First-principles data

## BN in F-43m, N on B's site, charge -1, Cs symmetry
PBEsol at r2SCAN's lattice results
average distance between the defect N atom and 2 neighboring N atoms: 1.450 Å

## Ti(NMe2)4 adsorbed on bare rutile SnO2(110), molecularly adsorbed at 0.78 per nm²
r2SCAN+rVV10 results
remark: at best metastable, as a reacted form is lower in r2SCAN+rVV10
Bader charge on the adsorbate (net, positive for electron loss): 0.36 e
vacuum-level change caused by the adsorbate: -2.19 eV

## SiO₂ on (11-20)-oriented SiC (4H polytype), O atom (bonded to 1 C at 1.48 Å and 1 Si at 1.70 Å with an angle of 119°; 2.6 Å from the defect's centre; 0.9 Å into the amorphous SiO2 from the interface) at an O vacancy (charge 0; 3.1 Å into the amorphous SiO2 from the interface) in a stack
PBEsol ΔSCF on HSE06 geometries results
remark: atoms' shifts narrowly missed their lab check; one small model of the interface
O 1s XPS peak shift toward higher binding energy from the average position inside the amorphous SiO₂ before the defect is introduced: -0.83 eV
O 1s initial-state shift with respect to the average binding energy in the interior of the amorphous SiO₂ without the defect: 0.44 eV
ΔBE(O 1s), final-state component, w.r.t. avg. BE inside defect-free a-SiO₂: -1.27 eV

## monoclinic ZrO2 in P21/c, Nb on Zr's site, charge -1, spin 1, about C1 symmetry, nucleus: O with 3 Zr at 2.15 to 2.22 Å and 1 Nb at 2.28 Å, 2.28 Å from the atom with the most spin
HSE06 results
oxygen-17 hyperfine interaction tensor eigenvalue closest to zero: 0.22 MHz
intermediate-magnitude principal value of the ¹⁷O hyperfine tensor: -1.80 MHz
¹⁷O A-tensor eigenvalue of largest magnitude: 3.59 MHz
core correction A_1c to the ¹⁷O Fermi-contact hyperfine coupling: 0.79 MHz

## (0001) face of beta-Si₃N₄ bearing 6.0 NH₂ and 6.0 NH species per square nanometre, N atom (in BClH3N2; bonded to H, B and N) of the adsorbed product of the step N-BCl2* + N2H4 → N-BCl(NHNH2)* + HCl (earlier: BCl3 binds at N-H and loses Cl as HCl), areal coverage of 0.67 per square nanometer
HSE06 ΔSCF on r2SCAN+rVV10 geometries results
remark: its lab check passed, but had no case like this; the product may have lower forms
N 1s core-level binding energy (CLBE, from the surface's pre-adsorption vacuum level, aligned to one measured peak): 403.46 eV
E_B(N 1s) − E_B(substrate N 1s): 3.02 eV

## polar orthorhombic (Pca21) Hf0.5Zr0.5O2 with Sr on 3.12% of the cation sites and compensating vacancies on 1.56% of the O sites, (001) film at +2% biaxial strain, one quasi-random Zr16Hf15SrO63 cell, uniform polarization reversal through the tetragonal structure
r2SCAN+rVV10 results
remark: not checked against measurements; the tetragonal structure is no minimum here, so the path may pass by others
relative energy of the reversed state (initial state = 0, dopants not redistributed): 22.6 meV per formula unit
P_s = ΔP/2 along the c axis: 41.4 μC/cm²

## non-crystalline Ga-Zn oxide of metal composition Ga:Zn = 1:1, Zn atom (bonded to 4 O; 2.59 Å from the defect) at an O vacancy holding two H (charge +2; as one H on metal and a hydroxyl; the missing O was bonded to 2 Ga and 1 Zn; nearest metals Ga at 1.8 Å, Zn at 2.2 Å, Ga at 2.9 Å, Zn at 3.1 Å and Ga at 3.2 Å)
r²SCAN results
remark: such values missed their lab check; a learned potential made the glass
⁶⁷Zn quadrupole coupling constant (C_Q): -17.7 MHz
asymmetry parameter η of the electric field gradient tensor: 0.86

## amorphous phase of In-Ga-Zn-O with 1:2:1 cation stoichiometry, O atom (bonded to 1 In and 2 Ga at 1.86 to 2.08 Å), defect-free, melt-quenched sample 6
r2SCAN with semicore states results
remark: such values missed their lab check; a learned potential made the glass
oxygen-17 quadrupolar coupling C_Q: 4.75 MHz